Computed values

monoclinic Zr6C5 (space group C2/m), neutral vacant C site (site 3 of 3), simulation box of 33 atoms by r2SCAN meta-GGA → D(E) averaged from about 0.4 eV below to about 0.4 eV above EF 0.302 states/eV per atom
monoclinic NaTi5Se8 (space group C2/m), neutral Se self-interstitial, simulation box of 28 atoms by HSE06 hybrid DFT → D(E) averaged from about 0.4 eV below to about 0.4 eV above EF 0.367 states/eV per atom
Mo3VS6Se2 (space group Cm), neutral Se vacancy (site 2 of 2), 24-atom cell by GFN1-xTB (tight binding) (remark: doubtful: it relaxed to a cell whose proportions differ from the given one's by over 8%) → D(E) averaged from about 0.4 eV below to about 0.4 eV above EF 0.606 states/eV per atom
trigonal Fe5Rh (space group P-3m1), neutral vacant Fe site (site 3 of 3), simulation box of 36 atoms by MS0 → D(E) averaged from about 0.4 eV below to about 0.4 eV above EF 0.704 states/eV per atom, spin polarisation in the vicinity of the Fermi level -8.01 %, total spin magnetic moment of the cell 83.06 Bohr magnetons, largest atomic spin magnetic moment 2.857 Bohr magnetons
YPt3P (space group Pm), neutral Pt vacancy (12-fold site), 30-atom cell by GAM → D(E) averaged from about 0.4 eV below to about 0.4 eV above EF 0.534 states/eV per atom
Magnéli phase Ti5O9, substitutional In impurity at the Ti site (site 1 of 6), 1 in every 10 substituted by r²SCAN+rVV10 → D(E) averaged from about 0.4 eV below to about 0.4 eV above EF 0.336 states/eV per atom, spin polarisation in the vicinity of the Fermi level 59.88 %, total spin magnetic moment of the cell 3 Bohr magnetons, largest atomic spin magnetic moment 0.430 Bohr magnetons
orthorhombic Y3ZnN (space group Pnma), substitutional Ga impurity at the Zn site, 1 in every 8 substituted by HSE06 hybrid DFT (remark: doubtful: the average over energy may be far from the value at the Fermi level itself, and can even change the other way) → D(E) averaged from about 0.4 eV below to about 0.4 eV above EF 0.241 states/eV per atom
tetragonal BaMg2AuZn (space group I4mm), neutral antisite Ba on the Mg sublattice, simulation box of 25 atoms by HSE06 hybrid DFT → D(E) averaged from about 0.4 eV below to about 0.4 eV above EF 0.560 states/eV per atom
cubic NbWMo2 (space group F-43m), substitutional Zr impurity at the W site, 1 in every 8 substituted by r²SCAN+SOC → D(E) averaged from about 0.4 eV below to about 0.4 eV above EF 0.521 states/eV per atom
cubic Nb3Cr (space group Fm-3m), neutral vacant Cr site, simulation box of 32 atoms by LAK → D(E) averaged from about 0.4 eV below to about 0.4 eV above EF 1.173 states/eV per atom
hexagonal SrCo3Ge2 (space group P6/mmm), substitutional Cu impurity at the Co site, 1 in every 18 substituted by DFT (PBEsol) → D(E) averaged from about 0.4 eV below to about 0.4 eV above EF 0.884 states/eV per atom
L12 Fe3Ga (space group Pm-3m), substitutional Hg impurity at the Ga site, 1 in every 8 substituted by DFT (PBEsol) → D(E) averaged from about 0.4 eV below to about 0.4 eV above EF 0.707 states/eV per atom, spin polarisation in the vicinity of the Fermi level -17.76 %, total spin magnetic moment of the cell 55.5 Bohr magnetons, largest atomic spin magnetic moment 2.391 Bohr magnetons
monoclinic Rh15IrPt20 (space group Cm) by HSE06 hybrid DFT → D(E) averaged from about 0.4 eV below to about 0.4 eV above EF 1.139 states/eV per atom
rhombohedral Ba2Pt6BSb (space group R-3m), neutral Ba self-interstitial, simulation box of 30 atoms by MS-PBEl → D(E) averaged from about 0.4 eV below to about 0.4 eV above EF 0.379 states/eV per atom
L12 TiIr3 (space group Pm-3m), Ta substituting for Ti, 1 in 8 by HSE12s → D(E) averaged from about 0.4 eV below to about 0.4 eV above EF 0.470 states/eV per atom
Sr3Ta4O12 (space group Im-3), neutral N interstitial, 38-atom cell by HSE06 hybrid DFT → D(E) averaged from about 0.4 eV below to about 0.4 eV above EF 0.075 states/eV per atom